At the hybrid DFT (HSE06) level, Y7Cu16O29(BO3) (P1) (remark: the magnetic order is undecided) shows a magnetic moment of 0.00 μB/atom.

At the DFT (r2SCAN) level, a (110)-oriented surface of NbO<sub>2</sub>Br (niobium dioxide bromide) (P4/n) shows an ionization potential of 7.50 eV.